Calculated properties

At the DFT-HSE06 level, rhombohedral ZnInAsTe in R3m (fixed ZnInAsSe cell) shows a calculated minimum direct band gap of 1.348 eV.
According to DFT-r2SCAN, orthorhombic BaAgZn2Ga in Imm2 (P = 2 GPa) has a calculated VBM–CBM gap of 0.00 eV.
According to DFT-r2SCAN, rhombohedral MgSc2HfO6 in R-3 has a calculated VBM–CBM gap of 5.21 eV.
At the vdW-DF3-opt2 level, monoclinic In6Al2Sb5As3 in Cm (remark: doubtful: it includes the strain energy of another functional's geometry) shows an enthalpy of formation of -0.15 eV atom⁻¹.
At the DFT-r2SCAN level, monoclinic ScCuSnS3 in P21/m shows an incompressibility of 49 GPa.
At the DFT-r2SCAN level, rhombohedral RuPd in R-3m (remark: doubtful) shows an ab-plane electron-phonon resistivity at room temperature of 19.16 micro-ohm cm, a phonon resistivity ρ_ph parallel to c at room temperature of 13.54 micro-ohm cm, an electron-phonon coupling strength λ of 0.693 and an electron mean free path λ (300 K) of 3.423 nm.
According to rVV10, Hg3As2Cl2 in P-1 has an enthalpy of formation of -0.33 eV atom⁻¹.
According to DFT (LDA), Ag2ZrCl6 in R-3 has an incompressibility of 29 GPa.